According to HSE06 hybrid DFT, interstitial N in alpha-quartz SiO2 (P3221) (charge 0, spin 1/2, about C1 symmetry, nucleus: N with 1 O at 1.31 Å and 2 Si at 1.74 Å, part of the defect, 1.31 Å from the atom with the most spin) has a net p spin on the atom (in its PAW sphere) of 0.226 electrons.
At the HSE06 hybrid DFT level, an oxygen divacancy in α-aluminum(III) oxide (#167) (charge +1, spin 1/2, about Ci symmetry, nucleus: O with 4 Al at 1.86 to 1.99 Å, 1.94 Å from the atom with the most spin, mean of 2 alike) shows a net p spin on the atom (in its PAW sphere) of 0.014 electrons.